Computed values

## HfTe2Cl2 (C2/m, no. 12), (110) surface plane, film 10.7 angstroms in thickness
WC results
remark: doubtful: it includes the strain energy of another functional's geometry
surface energy per unit area: 0.10 J m⁻²

## GaIn2Sc2N5 (R3m, no. 160), V_Sc^{0} (site 1 of 2), 30-site supercell, all Δμ = 0 relative to the elemental phases
r2SCAN meta-GGA results
remark: doubtful: it includes the strain energy of another functional's geometry
formation enthalpy: 9.57 eV